First-principles data

RPBE predicts that Sb diffusion in bulk hcp Ru (remark: the same calculation in r2SCAN missed its lab check) has a sum of migration energy and any defect formation energy of 4.40 eV.